OH-covered amorphous SiO$_{2}$ (4.1 nm⁻²), etch step (*O)2SiF2 + HCl(g) → (*O)SiClF2 + *OH (HCl breaking the Si-O back bond), one Si at the site coordinated before the step to F at 1.58 and 1.58 Å and O at 1.59 and 1.61 Å, 1.45 nm² simulation cell by r²SCAN+rVV10 (remark: one patch of a glass that a learned potential made; one site of one small amorphous model; the reference surface relaxed to a lower form; the surface is metastable, as it has a lower form) -> length of the new Si-Cl bond in the product 2.02 Å, length of the new O-H bond in the product 0.96 Å
Si(100)-(2×1) surface with every surface dimer terminated by one Cl per atom, etch step (*Ge)2(*SiCl)SiCl + HCl(g) → (*Ge)2SiCl2 + *SiHCl (HCl breaking the Si-Si dimer bond; Ge in place of two of the site's Si neighbours), A = 1.18 nm² per surface cell by r²SCAN+rVV10 -> length of the new Si-Cl bond in the product 2.06 Å, length of the new Si-H bond in the product 1.50 Å
Si$_{0.5}$Ge$_{0.5}$(100)-(2×1) with one Cl per dimer atom, etch step (*Ge)(*Si)SiCl2 + HCl(g) → (*Si)SiCl3 + *GeH (HCl breaking the Si-Ge back bond; once the site has reacted with 1 Cl2), A = 1.22 nm² per surface cell by r²SCAN+rVV10 (remark: includes the strain of a crowded layer; one random arrangement of the alloy; other bonds change too) -> length of the new Si-Cl bond in the product 2.05 Å, length of the new Ge-H bond in the product 1.75 Å